[PBEsol] Ba₄GaAl₅MoO₁₆ (I4̄m2), (112) face: VBM depth below vacuum = 4.74 eV
[r2SCAN] cobalt scandium rhodium telluride (CoSc₂RhTe₂) (P4̄m2), (112) face, without spin polarization: VBM depth below vacuum = 3.55 eV
[r2SCAN] CaZr2Ge2O6(BO3)2 (R-3), (0001) surface: VBM depth below vacuum = 5.15 eV
[r2SCAN] Mg₄InAsSe₄ (R3m), (112̄0) face: VBM depth below vacuum = 5.58 eV
[r2SCAN] hafnium titanate (HfTiO₄) (P2/c), (111̄) face: VBM depth below vacuum = 7.41 eV
[r2SCAN] NaSr₂Y₂AsS₄ (C2/m), (312̄) face: VBM depth below vacuum = 3.88 eV
[r²SCAN+rVV10] germanium(IV) sulfide (GeS₂) (P4₂/nmc), (001) face: VBM depth below vacuum = 5.94 eV
[r²SCAN+rVV10] strontium zinc antimonide (SrZn₂Sb₂) (P3̄m1), (011̄1) face: VBM depth below vacuum = 3.86 eV
[r2SCAN] LaLu3Te6 (C2/m), (131) surface: VBM depth below vacuum = 5.29 eV
[r2SCAN] sodium orthostannate (Na₄SnO₄) (P1̄), (011) face: VBM depth below vacuum = 4.78 eV
[r2SCAN] YTa₂O₅N (Pna2₁), (310) face: VBM depth below vacuum = 6.24 eV
[r²SCAN+rVV10] Ag₂GeTe₃ (Cc), (010) face: VBM depth below vacuum = 5.24 eV
[r2SCAN] LiAlSi5 (Cmc21), (110) surface: VBM depth below vacuum = 3.91 eV
[r2SCAN] ScSbTe₃ (Fddd), (001) face: VBM depth below vacuum = 4.69 eV
[r2SCAN] 10H-silicon carbide (P3m1), (112̄0) face: VBM depth below vacuum = 5.58 eV [experiment: SiC (phase not stated): ionisation energy 6.46 eV (p-type; sum of electron affinity and band gap)]
[r²SCAN+U] NiB₄O₇ (F4̄3m), (110) face: VBM depth below vacuum = 6.71 eV
[r2SCAN] BaMg₃GeN₄ (Cm), (010) face: VBM depth below vacuum = 3.72 eV
[r²SCAN+rVV10] silver zinc tin sulfide (Ag₂ZnSnS₄) (I4̄2m), (001) face: VBM depth below vacuum = 5.29 eV
[r2SCAN] calcium bismuth oxide (Ca₄Bi₂O) (I4/mmm), (001) face: VBM depth below vacuum = 3.72 eV
[r2SCAN] PbBrCl (Pnma), (001) surface: VBM depth below vacuum = 6.91 eV
[r2SCAN] TmBiO3 (R-3), (0001) surface (remark: 4f levels left out): VBM depth below vacuum = 4.09 eV
[r2SCAN] GeClF (P213), (110) surface: VBM depth below vacuum = 6.82 eV
[r2SCAN] wolframite-type scandium niobate (P2/c), (010) face: VBM depth below vacuum = 7.34 eV
[r²SCAN+rVV10] P₂Te₂S (R3̄m), (0001) face: VBM depth below vacuum = 4.57 eV